Simulation summary

Q: What does r2SCAN give for monoclinic RhY6P2S3 (C2/m)?
A: The (ρλ)_max (worst transport axis) is 53.5 ×10⁻¹⁶ Ω m².

Task: estimate the r2SCAN result for monoclinic NbGa5La3O14 (C2) (remark: elastically unstable).
Answer: ρ 5.88 g cm⁻³

Q: What does r2SCAN+U give for monoclinic VInCdF6 (C2)?
A: The magnetic moment is 0.22 μB/atom.

Q: What does r2SCAN give for monoclinic PuMnNa2Se4 (P2/m)?
A: The modulus of the Mn atomic spin moment with SO coupling is 4.43 μ_B, the modulus of the Pu atomic spin moment with SO coupling is 4.11 μ_B and the total spin moment M_spin with spin–orbit coupling (SOC) is 8.86 μB per formula unit.